Calculated properties

According to DFT (r2SCAN), a Σ = 13 (320)[001] symmetrical tilt grain boundary decorated with carbon in face-centred cubic Cu (interstitial segregant, 4.34 atoms/nm² of boundary) has a smallest distance between an carbon atom and any copper atom of 1.79 Å, a Bader partial charge on the C solute of -1.04 e and an expansion normal to the boundary relative to the clean boundary of 0.13 Å.